DFT (r2SCAN) predicts that Ag2InSn in Cmmm (+2% biaxial strain in the (010) plane) has an atomic volume of 22 Å³ per atom.
DFT (PBEsol) predicts that IrMoO5 in Amm2 (+2.4% biaxial strain in the (001) plane) has an atomic volume of 13 Å³ per atom.